First-principles data

GeAs4STe6 (space group P-3m1) by r2SCAN+rVV10 → calculated band gap 0.40 eV
Cd2SnGeAs4 (space group Ama2) by TM → calculated band gap 0.00 eV
SiO2 (space group P21/c) by DSH → calculated band gap 10.88 eV [observed: SiO2 (phase not stated): band gap = 9.0 eV (indirect)]
ordered TiIn0.5Al0.5 (space group P4/mmm), -0.8% biaxial strain in the (100) plane by HSE06 → calculated band gap 0.00 eV
Li2MoTe4 (space group I-42m) by evGW@r2SCAN → calculated band gap 1.37 eV
Ge6SnSe8 (space group R-3), +3.6% shear strain between [1-100] and [0001] by vdW-DF → calculated band gap 0.49 eV
In5SbAlP7 (space group R3m) by HSE06 → calculated band gap 0.29 eV
413 MAX phase Ti4AlN3, +2% biaxial strain in the (10-10) plane by HSE12s → calculated band gap 0.00 eV [observed: unstrained Ti4AlN3 (P63/mmc): band gap = 0 eV (a metal, no gap)]